DFT results

Calculations on LiRuGe4 (lithium ruthenium germanide) (space group I4/mcm, No. 140) with r2SCAN yield a magnetic moment of 0.00 μB/atom.

Calculations on the La-Mg-Al compound LaMgAl4 (space group P6/mmm, No. 191) with r2SCAN yield a magnetic moment of 0.00 μB/atom.

Calculations on ZnGa2O4 (zinc gallate) (space group Imma, No. 74) with HSE06 yield a magnetic moment of 0.00 μB/atom.

With r2SCAN, we obtain for Ga(IO3)3 (gallium iodate) (space group P6_3, No. 173) a magnetic moment of 0.00 μB/atom.

Calculations on ScZr2Sb (scandium zirconium antimonide) (space group I-4, No. 82) with r2SCAN (remark: the magnetic order is undecided) yield a magnetic moment of 0.14 μB/atom.

Calculations on Ca2OsSi2 (calcium osmium silicide) (space group C2/m, No. 12) with r2SCAN yield a magnetic moment of 0.00 μB/atom.

With r2SCAN, we obtain for the Sc-Ni-Ru compound Sc4Ni3Ru (space group Im-3m, No. 229) (remark: the magnetic order is undecided) a magnetic moment of 0.00 μB/atom.

With r2SCAN+rVV10, we obtain for KSnAs (potassium tin arsenide) (space group P6_3mc, No. 186) a magnetic moment of 0.00 μB/atom.